Computed values

Within r2SCAN+rVV10 on rescaled r2SCAN geometries, the S_i defect in TaN (#187) (S kicks out one N and occupies its site, H2S and H2 partial pressures of 1 bar each, neglecting compound formation) (remark: not checked against measurements; the small cell strains the interstitial, raising its energy) is found to have a log10 of the solubility in S atoms per host atom (100 °C) of -95.2, a log10 of the solubility in S atoms per host atom (400 °C) of -54.0 and a log10 of the solubility in S atoms per host atom (800 °C) of -34.7.

The S_i defect in RuO2 (#136) (p(S2) = 1 bar, compound formation neglected) was studied in RPBE on rescaled r2SCAN geometries (remark: not checked against measurements; run without spin, though r2SCAN would give the crystal moments), where its log10 of the solubility in S atoms per host atom (100 °C) equals -49.4, its log10 of the solubility in S atoms per host atom (400 °C) equals -29.9 and its log10 of the solubility in S atoms per host atom (800 °C) equals -20.8.

The S_i defect in ZrN (#225) (S on the N site with the host atom pushed off it, p(S2) = 1 bar, assuming no compound formation) was studied in PBEsol on rescaled r2SCAN geometries (remark: not checked against measurements; the lowest interstitial has a host atom off its site, which may take a high barrier to reach; in the undisturbed crystal it would dissolve less, bind to vacancies much more strongly and perhaps move faster; the small cell strains the interstitial, raising its energy), where its log10 of the solubility in S atoms per host atom (100 °C) equals -66.9, its log10 of the solubility in S atoms per host atom (400 °C) equals -39.0 and its log10 of the solubility in S atoms per host atom (800 °C) equals -25.9.

Interstitial S in Ti2N (P42/mnm) (S takes a site of N and pushes that atom out, under 1 bar of S2, if no compound forms) was studied in RPBE on rescaled r2SCAN geometries (remark: not checked against measurements; the lowest interstitial has a host atom off its site, which may take a high barrier to reach; in the undisturbed crystal it would dissolve less, bind to vacancies more strongly and perhaps move faster; beyond the dilute limit, so only a formal value), where its log10 of the solubility in S atoms per host atom (100 °C) equals -1.5.